Computed values

Within AM05, SrMgAuSi2 in I-4m2 (remark: without LO-TO splitting) is found to have an ω_max(Γ) of 422 cm^-1. Within PBEsol, ordered Ga0.5Al0.5P0.5As0.5 in Pmm2 (+2.25% biaxial strain in the (100) plane) (remark: without LO-TO splitting) is found to have an ω_max(Γ) of 394 cm^-1. Within MACE-MPA-0 (machine-learned potential), TiV2Mo in Immm (remark: without LO-TO splitting) is found to have an ω_max(Γ) of 290 cm^-1. Within PET-OMAD-S (machine-learned potential), NaSbSeTe in R3m (remark: without LO-TO splitting) is found to have an ω_max(Γ) of 177 cm^-1. VPt4Si5 in P3m1 was studied in PET-OMat-S (machine-learned potential) (remark: without LO-TO splitting), where its ω_max(Γ) equals 322 cm^-1. Within SevenNet-l3i5 (machine-learned potential), Al6P2AsSb3 in P3m1 (remark: without LO-TO splitting) is found to have an ω_max(Γ) of 398 cm^-1. Ca2Co3Au in R-3m was studied in LDA (remark: without LO-TO splitting), where its ω_max(Γ) equals 251 cm^-1. TiNi2Al5 in Cm was studied in SevenNet-l3i5 (machine-learned potential) (remark: without LO-TO splitting), where its ω_max(Γ) equals 386 cm^-1.